DFT (LDA) predicts that C3H5N3O8 (Cmc21, no. 36) (remark: doubtful) has an electron band mass of 6.55 mₑ. hybrid DFT (HSE06) predicts that BaAu3Ni2 (P6/mmm, no. 191) has a mean atomic volume of 19.1 A^3/atom.